## MgCdZnO3 (C2/m), substitutional calcium impurity at the magnesium site (CaMg), 1 in 6
HSE06 results
calculated largest energy gap near the Fermi level: 2.262 eV
calculated HOMO-LUMO energy gap ΔEHL: 2.262 eV